[rVV10] Zr₂SSe₂Te (#6), +0.8% uniaxial strain along [001] (remark: without LO-TO splitting): top optical phonon = 282 cm-1